DFT results

formula; system; method; remark; change in tellurium 3d binding energy from its perfect-crystal value [eV]
sphalerite-type cadmium(II) telluride; defect pair of an interstitial H atom and In at the Cd position, charge 0, atom: Te with 3 Cd at 2.81 Å and 1 In at 3.57 Å, 2.5 Å from the defect; HSE06 ΔSCF on r2SCAN geometries; such values missed their lab check, which had only other elements; -0.30